| crystal | symmetry | method | result |
|---|---|---|---|
| CoNiB | Fmmm, orthorhombic | r²SCAN | nearest-neighbour B–B distance 2.10 Å; closest Ni–B contact distance 2.11 Å; closest Co–B contact distance 2.14 Å |
| BaAgSi | Immm | r²SCAN | avg. Bader vol. (Ba) 28.6 Å³; avg. Bader vol. (Ag) 28.1 Å³; avg. Bader vol. (Si) 27.6 Å³ |
| Sr6Bi2O11 | P1, triclinic | r²SCAN | electron effective mass at 18° from the normal to the ac plane 0.62 mₑ; electron mass 25° off the [110] direction 0.67 mₑ; m_e* at 13° from c 0.76 mₑ |
| Ca2Rh3ZnAs4 | P-4m2, tetragonal | r²SCAN | partial DOS of Ca 3d states at E_F per eV and Ca atom 0.27; partial DOS of Rh 4d states at E_F per eV and Rh atom 0.78; partial DOS of Zn 3d states at E_F per eV and Zn atom 0.014; partial DOS of As 4s states at E_F per eV and As atom 0.087; partial DOS of As 4p states at E_F per eV and As atom 0.36 |
| NdGaO3 | Pnma | r²SCAN | 2p orbital population per O atom (occupied states) 4.9; oxygen 2p band centre (filled states only, valence band top at zero) -1.71 eV |
| YZrBi | I4/mmm | r2SCAN+rVV10 | ΔE_f -0.71 eV/atom |
| K2CdBe2S4 | C2/m, monoclinic | HSE | calculated band gap 3.36 eV |
| cesium hexachlorotitanate(III) | C2/c, monoclinic | HSE | calculated smallest valence-to-conduction band separation at the same k-point 2.84 eV |